Crystal & Space group & Method & Mass density [g/cm³] & Formation energy ΔE_cp relative to the most competing phases [meV per atom] & Cohesion energy [eV per atom] \\
\hline
LaMg2GaO5 & Cmcm & r2SCAN meta-GGA & 5.57 & 118 & 5.56 \\